Computed values

At the r²SCAN+rVV10 level, a Rh(111) (Fm$\bar{3}$m)/BaCO$_3$(100) (Pnma) junction shows a closest atomic contact across the interface of 2.27 Å and an interface dipole barrier of 1.45 eV.

At the r²SCAN+rVV10 level, a SrPd$_2$(110) (Fd$\bar{3}$m)/MgAl$_2$O$_4$(110) (Fd$\bar{3}$m) junction shows a closest atomic contact across the interface of 2.34 Å and an interface dipole barrier of -0.461 eV.

At the r²SCAN+rVV10 level, a MnSe(100) (Fm$\bar{3}$m)/Cu$_3$TaSe$_4$(100) (P$\bar{4}$3m) junction shows a closest atomic contact across the interface of 2.44 Å.

According to r²SCAN+rVV10, a V(111) (Im$\bar{3}$m)/InGaZnO$_4$(11$\bar{2}$0) (R3m) junction has a closest atomic contact across the interface of 1.85 Å and an interface dipole barrier of -0.188 eV.

According to r²SCAN+rVV10, Pm-3m Sc3InN(110) on R-3m RbDyO2(10-14) has a closest atomic contact across the interface of 2.02 Å and an interface dipole barrier of 2.47 eV.

According to r²SCAN+rVV10, C2/m Ni3Sn4(001) on P4/nmm ThOS(001) has a closest atomic contact across the interface of 2.25 Å and an interface dipole barrier of -0.386 eV.

At the r²SCAN+rVV10 level, a MnGa(001) (P4/mmm)/Sm$_2$O$_2$S(01$\bar{1}$1) (P$\bar{3}$m1) junction, fit 3 shows a closest atomic contact across the interface of 2.11 Å.

According to r²SCAN+rVV10, a Pd (100)/Tl₂PtCl₆ (100) stack, coincidence cell 3 has a closest atomic contact across the interface of 2.41 Å and an interface dipole barrier of 0.323 eV.

At the r²SCAN+rVV10 level, a SrSn(010) (Cmcm)/ScPO$_4$(110) (I4$_1$/amd) junction shows a closest atomic contact across the interface of 2.43 Å and an interface dipole barrier of -1.43 eV.

At the r²SCAN+rVV10 level, a Pt(110) (Fm$\bar{3}$m)/InGaP$_2$(100) (P$\bar{4}$m2) [zincblende (110)] junction shows a closest atomic contact across the interface of 2.30 Å and an interface dipole barrier of 0.477 eV.

At the r²SCAN+rVV10 level, Cmcm YSi(001) on I4/mmm Sr2ZnN2(001), fit 2 shows a closest atomic contact across the interface of 2.21 Å and an interface dipole barrier of 2.58 eV.

At the r²SCAN+rVV10 level, Cmc21 MoP2(010) on P42/mnm ZnF2(110) shows a closest atomic contact across the interface of 2.12 Å and an interface dipole barrier of -0.870 eV.